formula & space group & case & theory & remark & result \\
\hline
ZrO2:Y,Ta (6.25 and 6.25 cat%, respectively) in the monoclinic P21/c phase & - & coherent with the (001) plane of the polar phase at +2% biaxial strain, in its own most stable orientation, one SQS supercell (Zr28Y2Ta2O64) & HSE06 on r2SCAN+rVV10 geometries & not checked against measurements & energy above the polar Pca2_1 film -92.3 meV per formula unit \\
a free-standing (112) film of 10 cation layers cut from tetragonal (P42/nmc) Hf0.5Zr0.5O2 & - & indexed on a 3.6 × 3.6 × 5.2 Å cell, Hf and Zr in alternate planes, bare & one-shot HSE06 on r2SCAN+rVV10 orbitals and geometries & not checked against measurements & E(parent bulk) − E(monoclinic P21/c bulk) 125.9 meV per cation \\
β-Si3N4(0001) with 6.0 NH2 and 6.0 NH per nm² & - & band of the twist of NH2 bonded to two Si (mixed with the Mo-N stretch of N bonded to Mo and Si; Si-N stretch of N bonded to Mo and Si; the lower in wavenumber of 2 such; one mode per cell) at the reacting site after the step N-MoF5* + NH3 → N-MoF4(NH2)* + HF (earlier: MoF6 binds at N-H and loses F as HF; one surface proton had also moved), 1.5 nm² cell & PBEsol & not checked against measurements; the product may have lower forms & IR intensity per cell with the field normal to the surface 170 km/mol \\
otherwise H-covered Si(001)-2×1 under +3.0% in-plane strain & - & reaction Cl* + H* → HCl(g) (recombinative desorption) at the two atoms of one dimer (Si-Cl and Si-H), 2.51 nm² surface cell & r2SCAN+rVV10 & this method missed its lab check on barriers; no saddle was found & activation energy barrier (E_a) 3.02 eV \\
wurtzite ZnO & P63mc & Er on Zn's site, charge +1, no free-carrier scattering, 1e20 defects/cm³, averaged over directions & PBEsol (partly with r2SCAN force constants) + T-matrix and Boltzmann transport & the same calculation in r2SCAN missed its lab check on dopants that give free carriers & κ_L (300 K, defect mass perturbation only) 32.0 W m-1 K-1 \\
cubic C & Fd-3m & substitutional Ni dopant, q = +1, 1 unpaired spin & r²SCAN & rough, as its spin state depends on the k-points & off-center displacement of Ni 0.08 Å \\
amorphous gallium zinc oxide with an atomic Ga:Zn ratio of 1:5 & - & O atom (bonded to 4 Zn; 3.51 Å from the defect) at interstitial H (charge -1; as a hydroxyl; nearest metals Zn at 2.4 Å, Zn at 2.4 Å, Zn at 2.4 Å, Ga at 2.9 Å and Zn at 2.9 Å) & LAK on r2SCAN geometries & such values missed their lab check; a learned potential made the glass; metals trap two of the electrons, and in HSE06 such forms are almost never as stable as charge +1 & electric quadrupole coupling constant C_Q of the O-17 nucleus -0.73 MHz \\
process e⁻ + Ir(OH)3 → Ir(OH)2 + OH⁻ (dissociative attachment, gas phase) & - & - & ωB97M-V//ωB97X-D3(BJ) & not checked against measurements; a ground state's spin is unsure; spin-contaminated & thermochemical onset at 0 K 1.45 eV \\
two-atom system of uncharged N and Re in free space & - & lowest state found, head-on (180° c.m. scattering), c.m. energies & scalar-relativistic CCSD(T) & not checked against measurements & closest-approach distance at 300 eV 0.662 Å; closest-approach distance at 1000 eV 0.4611 Å; closest-approach distance at 3000 eV 0.3112 Å \\
OH-terminated amorphous Al2O3 (7.2 OH nm⁻²) & - & reaction OH* + pyrrole → NC4H4* + H2O, 1.11 nm² supercell & ωB97M-V//r2SCAN+rVV10 & r2SCAN+rVV10 missed its lab check on barriers; includes a surface proton's move; one patch of a glass that a learned potential made; other bonds change too; the slab has a lower form & E_TS − E_IS, with the adsorbed state as initial state (IS) 1.08 eV \\
β-Ga2O3 & C2/m & B interstitial defect, in the most stable geometry along its diffusion pathway & PBEsol & a rival form or path lies close; not checked against measurements & lowest principal value of the defect elastic dipole, q = +3, Fermi energy at the valence-band maximum (expansion positive) 3.2 eV; intermediate principal component of the defect elastic dipole in charge state +3, Fermi energy at the valence-band maximum, positive for a defect that expands the host 11.5 eV; highest principal component of the elastic dipole tensor, P_max (charge state +3, Fermi level at the valence band maximum, positive for expansion of the host) 13.4 eV \\
ligand exchange [Fe(H2O)6]²⁺ + C2H6O7P2²⁻ ⇄ [Fe(C2H6O7P2)(H2O)4]⁰ + 2 H2O in aqueous medium & - & ligand, in any protonation state: 1-hydroxyethane-1,1-diphosphonate & r2SCAN-D4/SMD//B3LYP-D4 with 12 explicit outer waters & the same calculation in ωB97M-V/SMD missed its lab check; the method's mean absolute error on like measurements is 1.9 log units & binding constant expressed as log10 K at 25 °C 7.6 \\